Calculated properties

According to transition-state theory on r2SCAN+rVV10 (no better than guessing on published processes), the initial uptake of bis(ethylcyclopentadienyl)ruthenium after the inhibitor (dimethylamino)trimethylsilane (100 Pa; a full layer wherever it stays) on bare Ru(0001) surface relative to amorphous TiO2 with 4.1 OH nm⁻² (at 10 Pa precursor) (remark: this method missed its lab check on sticking probabilities; first steps on ideal surfaces, not a film's selectivity; one patch of a glass that a learned potential made; this approach missed its lab check on selectivity; uptake on Ru(0001) is rough; uptake on TiO2 is rough) has a log10 of the uptake rate ratio of Ru(0001) to TiO2 at 150 °C of 41.2, a log10 of the uptake rate ratio of Ru(0001) to TiO2 at 250 °C of 33.2 and a log10 of the uptake rate ratio of Ru(0001) to TiO2 at 350 °C of 27.7.